{"compound": "rhombohedral ScAuS2", "space_group": "R3m", "method": "r2SCAN", "density ρ [g/cm³]": 6.178, "mean nearest-neighbor separation [Å]": 2.457, "lattice constant a [Å]": 3.737, "c [Å]": 20.41, "mean distance between the gold site and the 4 closest atoms [Å]": 2.607}
{"compound": "monoclinic PN", "space_group": "C2/m", "method": "rev-vdW-DF2", "density ρ [g/cm³]": 1.849, "mean nearest-neighbor separation [Å]": 1.692, "lattice constant a [Å]": 5.732, "unit cell dimension b [Å]": 3.303, "lattice parameter β (conventional cell) [deg]": 107.3, "mean distance between the phosphorus site and the 3 closest atoms [Å]": 2.279}
{"compound": "orthorhombic Cd3Cu", "space_group": "Pmm2", "method": "r2SCAN", "density ρ [g/cm³]": 9.002, "mean nearest-neighbor separation [Å]": 2.868, "lattice constant a [Å]": 3.059, "unit cell dimension b [Å]": 4.585, "c [Å]": 5.271, "mean distance between the cadmium site and the 12 closest atoms [Å]": 2.978}
{"compound": "tetragonal LaTi2Si2N", "space_group": "I4/mmm", "method": "r2SCAN", "density ρ [g/cm³]": 4.800, "mean nearest-neighbor separation [Å]": 2.190, "lattice constant a [Å]": 3.938, "c [Å]": 13.60, "mean distance between the titanium site and the 4 closest atoms [Å]": 2.581}
{"compound": "Ag2AuSF2", "space_group": "C2/c", "method": "PBEsol", "density ρ [g/cm³]": 8.129, "mean nearest-neighbor separation [Å]": 2.299, "lattice constant a [Å]": 6.002, "unit cell dimension b [Å]": 11.68, "c [Å]": 5.896, "lattice parameter β (conventional cell) [deg]": 107.4}
{"compound": "tetragonal LiZn2InSe4", "space_group": "I-42m", "method": "HSE06", "density ρ [g/cm³]": 4.809, "mean nearest-neighbor separation [Å]": 2.499, "lattice constant a [Å]": 5.804, "c [Å]": 11.65, "mean distance between the indium site and the 4 closest atoms [Å]": 2.592}
{"compound": "tetragonal MoNi6In", "space_group": "P4/mmm", "method": "r2SCAN", "density ρ [g/cm³]": 9.680, "mean nearest-neighbor separation [Å]": 2.520, "lattice constant a [Å]": 3.638, "c [Å]": 7.298, "mean distance between the molybdenum site and the 12 closest atoms [Å]": 2.526}
{"compound": "tetragonal ordered AlP0.25As0.25Sb0.5", "space_group": "P-4m2", "method": "r2SCAN", "density ρ [g/cm³]": 3.744, "mean nearest-neighbor separation [Å]": 2.507, "lattice constant a [Å]": 4.153, "c [Å]": 11.76, "mean distance between the aluminum site and the 4 closest atoms [Å]": 2.547}
{"compound": "orthorhombic V5Ni", "space_group": "Cmmm", "method": "r2SCAN", "density ρ [g/cm³]": 6.836, "mean nearest-neighbor separation [Å]": 2.495, "lattice constant a [Å]": 4.232, "unit cell dimension b [Å]": 12.07, "c [Å]": 2.980, "mean distance between the nickel site and the 14 closest atoms [Å]": 2.712}
{"compound": "trigonal K2ThBr6", "space_group": "P-31m", "method": "r2SCAN+D3(BJ)", "density ρ [g/cm³]": 3.660, "mean nearest-neighbor separation [Å]": 2.945, "lattice constant a [Å]": 8.045, "c [Å]": 6.391, "average nearest-neighbor distance around Br (CN = 3) [Å]": 3.131}
{"compound": "monoclinic ordered Ga0.25Al0.75As0.25P0.5Sb0.25", "space_group": "Cm", "method": "HSE06", "density ρ [g/cm³]": 3.677, "mean nearest-neighbor separation [Å]": 2.437, "lattice constant a [Å]": 8.049, "unit cell dimension b [Å]": 8.054, "c [Å]": 5.702, "lattice parameter β (conventional cell) [deg]": 90.06}
{"compound": "NiS", "space_group": "Fm-3m", "method": "PBEsol", "density ρ [g/cm³]": 5.989, "mean nearest-neighbor separation [Å]": 2.326, "lattice constant a [Å]": 4.652, "mean distance between the sulfur site and the 6 closest atoms [Å]": 2.326, "observed": "NiS (rhombohedral, R3m): density = 5.5 g/cm³"}
{"compound": "orthorhombic Ca2NiPd", "space_group": "Immm", "method": "r2SCAN", "density ρ [g/cm³]": 4.938, "mean nearest-neighbor separation [Å]": 2.991, "average nearest-neighbor distance around Pd (CN = 8) [Å]": 2.992}
{"compound": "CaSc2ZrO6", "space_group": "R-3", "method": "r2SCAN", "density ρ [g/cm³]": 3.744, "mean nearest-neighbor separation [Å]": 2.093, "lattice constant a [Å]": 5.464, "c [Å]": 16.33, "mean distance between the zirconium site and the 6 closest atoms [Å]": 2.111}
{"compound": "tetragonal Pt2AgZn", "space_group": "P4/mmm", "method": "r2SCAN", "density ρ [g/cm³]": 15.43, "mean nearest-neighbor separation [Å]": 2.683, "lattice constant a [Å]": 2.835, "c [Å]": 7.543, "mean distance between the platinum site and the 13 closest atoms [Å]": 2.830}
{"compound": "orthorhombic ordered Mg0.75Hg0.25S0.5Se0.5", "space_group": "Pmm2", "method": "HSE06", "density ρ [g/cm³]": 4.080, "mean nearest-neighbor separation [Å]": 2.506, "lattice constant a [Å]": 4.158, "unit cell dimension b [Å]": 8.301, "c [Å]": 5.844, "average nearest-neighbor distance around Mg (CN = 4) [Å]": 2.516}